Calculated properties

crystal & space group & method & result & expt. \\
\hline
Np1 O4 Tl2 & I4/mmm, No. 139 & r2SCAN+U & Tl 6s electron count per atom (filled states) 1.8; DOS-weighted average of E − E_VBM over occupied Tl 6s states -3.54 eV; Tl 6p electron count per atom (filled states) 0.5; DOS-weighted average of E − E_VBM over occupied Tl 6p states -3.21 eV; Np 6d electron count per atom (filled states) 1.8; DOS-weighted average of E − E_VBM over occupied Np 6d states -4.09 eV & - \\
Zr4C2TeSe & P-6m2 & DFT (r2SCAN) & shear modulus μ 103 GPa; Young's modulus E 252 GPa; Poisson's ratio 0.22; calculated density 7.12 g cm⁻³; hydrostatic bulk modulus 150 GPa; universal elastic anisotropy index 0.06 & - \\
BaAgSb & R3m & r2SCAN+rVV10 shifted to the HSE06 gap & calculated E_onset − Eg 0.61 eV; lowest photon energy with direct absorption coefficient α_dir ≥ 10 μm⁻¹ 1.75 eV; direct optical absorption coefficient α at λ = 589 nm 37 per μm; ideal solar cell efficiency for a 0.5 μm thick absorber with direct absorption only 6.8 % & - \\
Mo1 Nb1 Te4 & Pm, No. 6 & r2SCAN+rVV10 & N_4d(EF) of Nb in states/(eV·Nb atom) 0.34; N_4d(EF) of Mo in states/(eV·Mo atom) 0.31; N_5s(EF) of Te in states/(eV·Te atom) 0.003; N_5p(EF) of Te in states/(eV·Te atom) 0.065 & - \\
Ga2 La1 Zn2 & I4/mmm, No. 139 & DFT (r2SCAN) & ρλ along the worst axis 17.3 ×10⁻¹⁶ Ω m² & - \\
Cs1 Ni1 P1 S4 & I4/mcm, No. 140 & r2SCAN+rVV10 & formation energy -0.73 eV per atom & - \\
Na3LiI4 & Cmmm & hybrid DFT (HSE06) & calculated minimum direct band gap 4.85 eV; calculated band-gap energy (incl. SOC) 4.49 eV; calculated minimum vertical band gap in the presence of SOC 4.49 eV & - \\
SrIr2Ga5 & Immm & DFT (r2SCAN) & shear modulus μ 34.7 GPa; Young's modulus E 89.8 GPa; Poisson's ratio 0.29; calculated density 9.06 g cm⁻³; hydrostatic bulk modulus 71.1 GPa; universal elastic anisotropy index 0.38 & - \\
Ca5AuSn4 & P4/mmm & DFT (r2SCAN) & L* 82; CIELAB red-green coordinate a* 2; b* 21; C* (CIELAB color) 21 & - \\
strontium germanate & Pm3̄m, No. 221 & DFT (r2SCAN) & distance to the convex hull 84 meV/atom; cohesive energy of the solid 5.28 eV per atom; calculated density 6.29 g cm⁻³ & SrGeO3 (triclinic, P-1): density 4.47 g/cm³ (direct density measurement) \\
Bi1 Cu1 O5 Ru1 & C2/c, No. 15 & r2SCAN+U & distance between the nearest ruthenium and oxygen atoms 1.78 Å; distance between the nearest copper and oxygen atoms 1.94 Å; distance between the nearest bismuth and oxygen atoms 2.16 Å & - \\
B2 Ru5 Ti1 V2 & P4/mbm, No. 127 & DFT (r2SCAN) & N_3d(EF) of Ti in states/(eV·Ti atom) 0.13; N_3d(EF) of V in states/(eV·V atom) 0.38; N_4d(EF) of Ru in states/(eV·Ru atom) 0.23; N_2p(EF) of B in states/(eV·B atom) 0.057 & - \\
Ca8 Mg1 N4 & I4/m, No. 87 & DFT (r2SCAN) & shear modulus μ 23.8 GPa; Young's modulus E 61.6 GPa; Poisson's ratio 0.29; calculated density 2.30 g cm⁻³; hydrostatic bulk modulus 49.0 GPa; universal elastic anisotropy index 2.0 & - \\
MgCu2 & P63/mmc & DFT (r2SCAN) & interband contribution to ε2 at 3 eV 6.0; interband contribution to ε2 at 5 eV 4.2 & - \\
In1 Rh1 Ti1 V1 & F4̄3m, No. 216 & DFT (r2SCAN) & distance between the nearest titanium and rhodium atoms 2.75 Å; distance between the nearest titanium and vanadium atoms 2.75 Å; distance between the nearest vanadium and indium atoms 2.75 Å & - \\
Ca3 Ga1 N1 & Pm3̄m, No. 221 & DFT (r2SCAN) & mean Bader atomic volume of calcium 15.0 Å^3; mean Bader atomic volume of gallium 48.8 Å^3; mean Bader atomic volume of nitrogen 20.4 Å^3 & - \\